{"compound": "cubic Zn4SnGe4As6Te", "space_group": "#216", "method": "r²SCAN", "K0 [GPa]": 63}
{"compound": "monoclinic BaMnFe3O7", "space_group": "#5", "method": "HSE06", "theoretical E_gap [eV]": 2.85}
{"compound": "ZrRuP2", "space_group": "Cmc21", "method": "PET-MAD, harmonic, on a structure that the potential relaxed and DFT didn't", "lowest Γ-point optical phonon frequency from a machine-learned potential (negative if imaginary) [cm^-1]": 135, "MLIP highest zone-center phonon frequency without the non-analytical correction [cm^-1]": 437, "lowest phonon frequency at cell-doubling wavevectors from a machine-learning potential (negative if imaginary) [cm^-1]": -9, "highest phonon wavenumber calculated with a machine-learning force field [cm^-1]": 442}
{"compound": "triclinic Li4MoO5 (-111)", "space_group": "#2", "method": "r²SCAN", "γ_surf [J m⁻²]": 0.64}
{"compound": "Cr2NiIr3", "space_group": "P-62m", "system": "double counting: fixed, bands: pbesol, kelvin: 600", "method": "PBEsol+DMFT at 600 K with a fixed double counting", "smaller of the magnetic-ion shares of the valence and conduction band edge states in DMFT, taken as 0 when no gap exists or a wide band sets it [%]": 0.00}
{"compound": "tetragonal CaLaFeO4", "space_group": "#129", "method": "UppASD on a fit to orders in HSE06", "T_N used for spin dynamics [K]": 476, "maximum magnon frequency ν_max (T = 300 K) [THz]": 18.2, "magnon linewidth at the top of the spin-wave spectrum (300 K) [THz]": 2.0}
{"compound": "Ti2Nb3Te4", "space_group": "C2/m", "method": "r²SCAN", "crystallographic density Dx [g/cm3]": 7.45, "formation energy ΔEcp relative to the most competing phases [meV atom⁻¹]": 6, "E_coh [eV per atom]": 4.82, "DOS(EF) [per eV per atom]": 0.49}
{"compound": "monoclinic BaBiSbSe2", "space_group": "#6", "method": "r²SCAN", "crystallographic density Dx [g/cm3]": 6.02, "formation energy ΔEcp relative to the most competing phases [meV atom⁻¹]": 43, "E_coh [eV per atom]": 3.46, "DOS(EF) [per eV per atom]": 0.06}
{"compound": "orthorhombic Li3FeN2", "space_group": "#72", "method": "r²SCAN", "maximum local moment m_max [μ_B]": 0.85, "volume magnetization μ0M [T]": 0.22}
{"compound": "monoclinic K3SnTe3 (001)", "space_group": "#12", "method": "r²SCAN", "γ_surf [J m⁻²]": 0.23}
{"compound": "monoclinic CuAl3O6", "space_group": "#7", "method": "r²SCAN", "theoretical E_gap [eV]": 1.23}
{"compound": "hexagonal Mn2AlGe2", "space_group": "#194", "method": "r²SCAN", "V/N [Å³/atom]": 15.4}
{"compound": "orthorhombic Zn2MoO5", "space_group": "#19", "method": "r²SCAN", "crystallographic density Dx [g/cm3]": 4.66, "formation energy ΔEcp relative to the most competing phases [meV atom⁻¹]": 32, "E_coh [eV per atom]": 4.71}
{"compound": "orthorhombic Au2RuO6", "space_group": "#68", "method": "r²SCAN", "net magnetization [μB/atom]": 0.00}
{"compound": "orthorhombic NiAlTaO6", "space_group": "#60", "method": "r²SCAN+U", "formation energy per atom [eV per atom]": -2.40}
{"compound": "monoclinic Ca2CuIn", "space_group": "#12", "method": "r²SCAN", "net magnetization [μB/atom]": 0.00}
{"compound": "CuMgGeVO6", "space_group": "P-1", "method": "r²SCAN+U", "net magnetization [μB/atom]": 0.00}
{"compound": "orthorhombic ScGaSb2", "space_group": "#62", "method": "r²SCAN+rVV10", "net magnetization [μB/atom]": 0.00}
{"compound": "rhombohedral Bi2NiS4", "space_group": "#166", "method": "r²SCAN+rVV10", "formation energy per atom [eV per atom]": -0.37}
{"compound": "Na3CdOF3", "space_group": "P4/mmm", "method": "an optimally tuned hybrid (PBE-based, with a spin-orbit correction)", "min. direct gap minus Eg (optimally tuned hybrid DFT) [eV]": 2.09}
{"compound": "orthorhombic V3CoNi2Si3", "space_group": "#38", "system": "double counting: fixed, bands: pbesol, kelvin: 600", "method": "PBEsol+DMFT at 600 K with a fixed double counting, paramagnetic", "gap in the paramagnetic DMFT spectral function [eV]": 0.0, "DMFT mass renormalization": 1.77, "γ_DMFT per f.u. [mJ/(mol K²)]": 46.1, "DMFT long-time local moment along one axis in the paramagnetic state, maximum over sites [μ_B]": 0.82, "largest equal-time local moment ⟨m_z²⟩^(1/2) from dynamical mean-field theory (DMFT) [μ_B]": 2.03}
{"compound": "Ni7(TeO3)6Cl2", "space_group": "R-3", "method": "a test of r²SCAN+U's magnetic order (no splitting calculated)", "HSE06 mean altermagnetic band splitting [eV]": 0.000}
{"compound": "triclinic MnInO(AsO4)", "space_group": "#1", "method": "r²SCAN+U+rVV10", "formation energy per atom [eV per atom]": -1.80}
{"compound": "trigonal Sc2W", "space_group": "#147", "method": "r²SCAN", "V/N [Å³/atom]": 21.4}